- α-cristobalite SiO2(101) with 4.9 single silanols per nm², band of the rock of CH3 bonded to N (the 2nd highest in wavenumber of 3 such; 2 modes per cell) at the reacting site after the step O-SiMe3* + ZrCp(NMe2)3 → O-Zr(C5H5)(NMe2)2* + SiMe3(NMe2) (earlier: SiMe3(NMe2) binds at O-H and loses NMe2 as HNMe2), 1.6 nm² cell: r2SCAN+rVV10 (remark: not checked against measurements; the product may have lower forms) IR intensity per cell with the field normal to the surface 15 km/mol